Simulation summary

Crystal & Space group & Case & Theory & Result \\
\hline
La2Ni4AlSi3 & P-4m2 & - & r²SCAN & DOS near E$_{F}$ (about ±0.2 eV) 0.676 states/eV per atom \\
NbWMoS$_{6}$ & P3m1 & -1.5% uniaxial strain along [11-20] & rev-vdW-DF2 & DOS near E$_{F}$ (about ±0.2 eV) 0.296 states/eV per atom \\
Lu$_{4}$SnSiS$_{2}$ & I$\bar{4}$m2 & on the lattice of Y4SnSiS2 & GGA-PBEsol & DOS near E$_{F}$ (about ±0.2 eV) 0.215 states/eV per atom \\
Co$_{6}$PtNi & C2/m & -1.2% uniaxial strain along [100] & HSE & DOS near E$_{F}$ (about ±0.2 eV) 0.350 states/eV per atom; spin polarisation in the vicinity of the Fermi level -44.68 %; largest local spin magnetic moment μ$_{spin}$ 2.125 μB \\